formula & symmetry & functional & result \\
\hline
LiMnVO4 & Imma & r2SCAN+rVV10 & net moment 0.0 μB per atom \\
As1 Cr1 Pd1 & P4/nmm & DFT-PBE & energy of formation -0.1 eV per atom \\